According to LDA, Au2 In1 Sn1 (space group P4/mmm) has an average volume per atom of 20 Å³/atom.